| compound | space group | system | method | density of states within about 0.2 eV of the Fermi level [states/eV per atom] | energy relative to the unstrained cell [meV/atom] | mean in-plane stress, positive in tension [GPa] |
|---|---|---|---|---|---|---|
| FeB4 | Pnnm | +1.5% biaxial strain in the (001) plane | PBEsol | 0.390 | 5.965 | 8.961 |